First-principles data

Task: estimate the rSCAN result for Ag3 Au1 Ga1 In3 (Amm2) (-3% biaxial strain parallel to (010), zero out-of-plane strain).
Answer: density of states within about 0.2 eV of the Fermi energy 0.306 states/eV per atom

Task: estimate the PBE result for TaNb4N5 (P-6m2) (+1.2% biaxial strain in the (11-20) plane).
Answer: density of states within about 0.2 eV of the Fermi energy 0.087 states/eV per atom

Q: What does LDA give for EuCd (R-3m) (remark: doubtful)?
A: The density of states within about 0.2 eV of the Fermi energy is 1.603 states/eV per atom and the spin polarization P close to the Fermi level is 44.04 %.

Task: estimate the r2SCAN result for a two-dimensional (2D) nanosheet of S2 Se4 Ta3.
Answer: density of states within about 0.2 eV of the Fermi energy 0.472 states/eV per atom

Task: estimate the LDA result for O6 Re1 W1 (P4/mmm) (+3% strain along [001], no Poisson relaxation).
Answer: density of states within about 0.2 eV of the Fermi energy 0.173 states/eV per atom

Q: What does r2SCAN give for C1 Mo1 N1 Ti1 (P3m1) (uniaxial strain ε = +1% along [1-100])?
A: The density of states within about 0.2 eV of the Fermi energy is 0.345 states/eV per atom.

Task: estimate the r2SCAN result for Mo1 N3 Ti1 V1 (Imm2) (at a pressure of 3 GPa).
Answer: density of states within about 0.2 eV of the Fermi energy 0.604 states/eV per atom

Q: What does LDA give for GeBiInTe4 (I-4m2) (remark: doubtful)?
A: The density of states within about 0.2 eV of the Fermi energy is 0.477 states/eV per atom.

Task: estimate the LDA (VWN) result for La2Au4AgGa (R-3m).
Answer: density of states within about 0.2 eV of the Fermi energy 0.521 states/eV per atom

Q: What does optB88-vdW give for C1 Mo1 V1 (P3m1) ((11-20) in-plane biaxial strain of -0.5%)?
A: The density of states within about 0.2 eV of the Fermi energy is 0.496 states/eV per atom and the average vF is 4.513 10⁵ m/s.

Q: What does vdW-DF-C09 give for Cd1 Se1 Sn1 Te1 (P-6m2) (remark: doubtful)?
A: The density of states within about 0.2 eV of the Fermi energy is 0.090 states/eV per atom.

Task: estimate the LDA result for Ag1 Al4 Ir2 Ni1 (Cmmm).
Answer: density of states within about 0.2 eV of the Fermi energy 0.334 states/eV per atom